Simulation summary

Crystal, System, Method, Remark, Reaction energy of the ligand's uptake [eV]
HfF4(100) with one added HfF4 unit, "reaction HfBr3* + F* + HBr(g) → HfBr4* + HF(g) at the added Hf atom (originally bonded to 6 F), 1.52 nm² cell", rev-vdW-DF2//r2SCAN+rVV10, not checked against measurements; a state may be metastable, 0.39